First-principles data

We ran r²SCAN on Va_Se⁰ (site 2 of 7) in ordered Cd0.625Zn0.375S0.125Se0.875 (space group R3m, No. 160) (48-site supercell, all Δμ = 0 relative to the elemental phases) and found that its E_f is 2.77 eV.
When Ti_Mn⁰ in MnTi2Te6 (space group P-3m1, No. 164) (36-site supercell, all Δμ = 0 relative to the elemental phases) is calculated with BEEF-vdW (remark: doubtful: it includes the strain energy of another functional's geometry), the E_f is -1.12 eV.